DFT results

Crystal	Symmetry	Case	Theory	Result
trigonal Cd2PbSTe2	#156	mercury at the cadmium position (next to 4 Te), 1 in 8	PBEsol	substitution energy E_sub 0.50 eV
monoclinic InAg	#11	(100) slab, 9.7 Å film	PBEsol	surface energy per unit area 0.61 J/m2
orthorhombic SnIn2TeO8	#65	-	HSE12s+SOC	calculated lowest direct band-gap energy E_dir 2.998 eV
M'-type yttrium tantalate	-	molybdenum at the tantalum position, 1 in 4	r2SCAN	substitution energy E_sub 3.90 eV